DFT results

CsCuS (space group Cmcm) by r²SCAN -> electronic contribution to the dielectric constant from r2SCAN 3.79
monoclinic Ca₂Sn₃O₈ (space group C2/m, monoclinic) by r²SCAN -> electronic contribution to the dielectric constant from r2SCAN 3.44